First-principles data

We ran PET-OMat-S (machine-learned potential) on trigonal SnVS$_2$Se$_2$ [P-3m1, no. 164] (remark: doubtful: it includes the strain energy of another functional's geometry) and found that its formation energy per atom is -0.49 eV atom⁻¹.
We ran SG4 on MgHgTe2 [P3m1] (at 3 GPa) and found that its volume is 31.7 Å³/atom.
We ran GFN1-xTB (tight binding) on orthorhombic ordered Sn$_{0.125}$Ge$_{0.25}$Si$_{0.625}$ [Pmm2, no. 25] (-1.2% (100) biaxial strain) and found that its volume is 23.3 Å³/atom.
We ran DFT-LDA on trigonal indium gallium aluminum nitride (InGa$_4$AlN$_6$) [P3m1, no. 156] and found that its formation energy per atom is -0.82 eV atom⁻¹.
When orthorhombic In$_3$VO$_4$Cl$_4$ [Fmm2, no. 42] is calculated with rVV10, the formation energy per atom is -1.63 eV atom⁻¹.
We ran GGA-PBEsol on NaBaBiWO6 [F-43m] and found that its volume is 15.1 Å³/atom.
When rhombohedral TlZnAsSe [R3m, no. 160] is calculated with GGA-PBEsol, the elastic modulus C$_{33}$ is 92.52 GPa, the elastic modulus C$_{44}$ is 19.17 GPa, the Poisson's ratio from the Hill-averaged bulk and shear moduli is 0.316, the longitudinal acoustic velocity (polycrystalline average) is 3.498 km s⁻¹, the polycrystalline transverse sound velocity is 1.816 km s⁻¹ and the Debye characteristic temperature from elastic data is 203.1 K.
When tetragonal thallium copper silver sulfide (Tl$_4$Cu$_3$AgS$_4$) [I-42m, no. 121] is calculated with SCAN+rVV10 (remark: doubtful: it includes the strain energy of another functional's geometry), the E$_{mix}$ (ref. TlCuS and TlAgS, both P4/nmm) is 19.16 meV atom⁻¹.